Calculations on tetragonal AgGa5Se8 [P-42m, No. 111] with r2SCAN+rVV10 yield a mean onsite force constant of the silver atoms of 59 N/m, a mean onsite force constant of the gallium atoms of 153 N/m and a mean onsite force constant of the selenium atoms of 133 N/m.